K2Li2HfTe4 [C2/m, no. 12] / r2SCAN (remark: doubtful) / hole mass (harmonic mean over directions) 0.432 m_e
Cd2HgZnS4 [Cm] / GLLB-SC / hole mass (harmonic mean over directions) 0.351 m_e
indium(II) oxide (InO) [P41212, no. 92] / LDA / hole mass (harmonic mean over directions) 8.359 m_e
SnAt2 [R-3m] / r2SCAN+rVV10 / hole mass (harmonic mean over directions) 0.466 m_e